DFT results

Task: estimate the r²SCAN+rVV10 result for rhombohedral cesium rubidium silver arsenide (CsRb₂Ag₃As₂) (No. 166).
Answer: ρ_calc 5.41 g/cm^3, E_hull (compound itself excluded from the hull) -16 meV per atom and cohesive energy per atom 2.70 eV per atom

Task: estimate the r²SCAN+rVV10 result for hexagonal lanthanum rhenium iodide (La₂Re₂I) (No. 194).
Answer: ρ_calc 9.05 g/cm^3, E_hull (compound itself excluded from the hull) -55 meV per atom, cohesive energy per atom 5.75 eV per atom and Fermi-level density of states 0.66 per eV per atom